N3Ti2Zr (P-3m1), phosphorus substitutional on nitrogen (site 4 of 4), 1 of 24 replaced / PBEsol / ΔE_sub: 4.34 eV
AsSi2Te3Y6 (P-1), neutral missing tellurium atom (site 2 of 2), 36-atom host supercell / r2SCAN+D3(BJ)+SOC / density of states within about 0.4 eV of the Fermi energy: 0.297 states/eV per atom
LN-type zinc tin trioxide, palladium substitutional on tin, 1 of 8 replaced / MACE-MPA-0 (machine-learned potential) / ΔE_sub: 4.39 eV
CaAuIn (Pnma), (100) surface, 3.6 Å film / WC (remark: doubtful: it includes the strain energy of another functional's geometry) / surface energy σ: 0.99 J/m2
Hf3O11Sr4Ti (Pm) / HSE06 (remark: doubtful: it includes the strain energy of another functional's geometry) / E_form: -3.24 eV per atom
AtOTl3 (P6_3/mmc), (10-10) surface plane, 12.4-Å-thick slab / r2SCAN+D4 / conduction band minimum below the vacuum level: 3.31 eV
NiTi4Zn (P4/mmm) / PBEsol / lowest Γ-point phonon frequency excluding acoustic modes (imaginary reported as negative): 120.3 cm-1
α-copper indium selenide, zinc substitutional on copper, 1 of 10 replaced / vdW-DF3-opt1 (remark: doubtful: it includes the strain energy of another functional's geometry) / ΔE_sub: -0.20 eV
BaSr3Pd (Pm-3m), Cs substituting for Ba, 1 in 8 / PBEsol / density of states within about 0.4 eV of the Fermi energy: 0.871 states/eV per atom
rock salt gallium monotelluride (Fm-3m), indium substitutional on gallium, 1 of 27 replaced / r2SCAN (remark: doubtful) / ΔE_sub: -0.30 eV
F5MnRb2 (P4/mmm), titanium substitutional on manganese, 1 of 4 replaced / PBEsol+SOC (remark: doubtful: the moment doesn't fit the electron count, so bands are partly filled on this k-mesh) / total magnetization of the cell: 4.805 μ_B / maximum spin magnetic moment on a single atom: 4.301 μ_B / maximum on-site orbital magnetic moment (absolute value): 0.096 μ_B
Al5Co2Cu2Pt (C2/m) / BEEF-vdW / average volume per atom: 14.0 Å³/atom
ordered Ge0.125Si0.875 (R-3m), arsenic substitutional on germanium, +0.8% biaxial strain in the (0001) plane (cubic {111}), 1 in 4 substituted / PBEsol / ΔE_sub: -0.27 eV
Hf5Te4 (I4/m), (101) surface plane, 10.5-Å-thick slab / SOGGA (remark: doubtful: it includes the strain energy of another functional's geometry) / surface energy σ: 1.42 J/m2
ordered NbW0.5Mo0.5Se4 (P1) / r2SCAN / density of states within about 0.4 eV of the Fermi energy: 0.481 states/eV per atom
Ag5Zr (P4/mmm), magnesium substitutional on silver (site 3 of 3), 1 of 20 replaced / MACE-MPA-0 (machine-learned potential) / ΔE_sub: -0.28 eV